When P6/mmm NbB2(11-20) on Cmc21 Si2N2O(110) is calculated with r2SCAN+rVV10 with HSE06 band edges (remark: this method failed a lab check: a barrier's change between two metals on one substrate), the electron barrier is 3.36 eV and the hole barrier is 3.29 eV.
When V(110) on TiO2(101) (rutile structure) is calculated with r2SCAN+rVV10, the spacing is 1.33 Å.
We ran dielectric-dependent PBE0 on Ta₀.₉Sc₀.₁O₂.₄ deposited on 1L WS₂ (remark: a learned potential made the glass; this method failed its lab check) and found that its calculated insulator gap is 5.574 eV.
When P63/mmc InSe(0001) on P4/nmm SrHBr(001) is calculated with r2SCAN+rVV10 with HSE06 band edges, the valence offset (film less substrate) is 1.23 eV and the conduction offset (film less substrate) is -2.43 eV.
When a Cd/CdZnTe₂(001) Schottky junction is calculated with r2SCAN meta-GGA, the interface energy is 0.44 J/m².
We ran r2SCAN+rVV10 on CsCl-type LiTl(110) covered by cubic SrHg(110) and found that its work of separation is 1.17 J/m², its shortest distance across is 2.96 Å and its contact potential is -0.60 eV.
We ran r2SCAN meta-GGA on MgN₀.₂₆O₀.₆₁ deposited on GaN (remark: a learned potential made the glass) and found that its insulator density is 2.766 g/cm³ and its insulator's optical permittivity is 3.708.
When the β-Ga1.25Al0.75O3/β-Ga1.5Al0.5O3 heterojunction, strained to β-Ga1.5Al0.5O3 (001) is calculated with a dielectric-dependent hybrid + spin-orbit coupling, the electron barrier from the first layer into the second is -0.235 eV, the calculated first layer's gap is 5.868 eV and the calculated second layer's gap is 5.547 eV.